The (0 0 1) facet of ordered Hf0.5Zr0.5N (#59) (16.3 Å film) was studied in r²SCAN, where its surface energy per unit area equals 2.14 J m-2. Within HSE06, the (100) surface of BaNiRuGe2 (I-4m2) (8.1 Å film) (remark: doubtful: it includes the strain energy of another functional's geometry) is found to have a surface energy per unit area of 1.12 J m-2. The (0 1 0) facet of ordered Hf0.5Ti0.5Ni (#11) (7.9 Å film) was studied in HSE06 (remark: doubtful: it includes the strain energy of another functional's geometry), where its surface energy per unit area equals 2.22 J m-2. The (11-20) facet of In4NP3 (#156) (4.0 Å film) was studied in PET-OMat-S+D3(BJ) (machine-learned potential), where its surface energy per unit area equals 0.59 J m-2.